Calculated properties

DFT-r2SCAN run on orthorhombic LaRh (#63) finished: magnetic moment per atom = 0.00 Bohr magnetons per atom
r2SCAN+rVV10 run on trigonal NaIn2S3 (#164) finished: magnetic moment per atom = 0.00 Bohr magnetons per atom
LDA against the same structure run on θ-CuAl2 (#140), compare: structure finished: relative energy ΔE_LDA with respect to the trial's reported lower-energy structure = 27 meV/atom
r2SCANh run on cubic LiSr2MnH6 (#225) finished: volume per atom = 10.4 A^3/atom
DFT-r2SCAN run on HfTi3Sn2 (P-6m2) finished: magnetic moment per atom = 0.00 Bohr magnetons per atom
r2SCAN+rVV10, averaged at 300 K run on rhombohedral GaSiS (#166) finished: average effective mass of holes = 0.44 m₀
DFT-r2SCAN run on Lu2IrPt (P4/mmm) finished: ρ = 15.99 g/cc, decomposition energy (negative if stable) = 23 meV/atom, cohesion energy = 6.54 eV atom⁻¹, density of states at the Fermi level = 0.46 per eV per atom
DFT-r2SCAN run on TlAgTa2O6 (Imm2) finished: formation enthalpy = -2.33 eV atom⁻¹
DFT-r2SCAN run on monoclinic Ta2NbN5 (#12) finished: formation enthalpy = -1.07 eV atom⁻¹
DFT-r2SCAN run on tetragonal CdZn(SeCN)4 (#82) finished: ρ = 3.21 g/cc, decomposition energy (negative if stable) = 346 meV/atom, cohesion energy = 4.34 eV atom⁻¹ [observed: density 3.338 g/cm³ (tetragonal, single crystal, X-ray density)]
DFT-r2SCAN run on cubic SrMoO3 finished: ρ = 6.07 g/cc, decomposition energy (negative if stable) = -7 meV/atom, cohesion energy = 5.83 eV atom⁻¹, density of states at the Fermi level = 0.28 per eV per atom [observed: density 6.12 g/cm³ (perovskite, from unit-cell volume)]
PBE, from the Fermi surface run on hexagonal Ca3NiGa3Ge2 (#189) finished: average Drude plasma frequency = 3.31 eV
DFT-PBE run on antifluorite Be2B (#225) finished: formation enthalpy = 0.04 eV atom⁻¹ [observed: formation enthalpy -16.7 kcal/mol (298 K)]
r2SCAN+rVV10 run on rhombohedral Cs2K2ZnP2 (#166) finished: ρ = 2.97 g/cc, decomposition energy (negative if stable) = 26 meV/atom, cohesion energy = 2.24 eV atom⁻¹
r2SCAN+rVV10 run on orthorhombic PtGeSe (#29) finished: magnetic moment per atom = 0.00 Bohr magnetons per atom
r2SCAN+rVV10 run on tetragonal BaSbI (#129) finished: ρ = 5.77 g/cc, cohesion energy = 3.68 eV atom⁻¹, density of states at the Fermi level = 0.126 per eV per atom